Simulation summary

cubic carbon (C) (space group Fd-3m), N–Be defect pair (NC–BeC), charge 0, spin 1/2, about Cs symmetry, nucleus: C with 4 C at 1.49 to 1.55 Å, 1.49 Å from the atom with the most spin | DFT-HSE06 | isotropic ¹³C hyperfine coupling constant -12.2 MHz | dipolar ¹³C hyperfine coupling constant T (A∥ = a_iso + 2T) 1.87 MHz | ∫(ρ↑ − ρ↓) dV over the atom's Voronoi cell 0.003 electrons | Ns↑ − Ns↓ in the atom's PAW sphere -0.002 electrons | local p-channel spin population (PAW-sphere projection) -0.002 electrons
vacancy of B beside O on N's site in free-standing monolayer h-BN | r2SCAN+rVV10 | stable defect charge q (EF = midgap) -1 e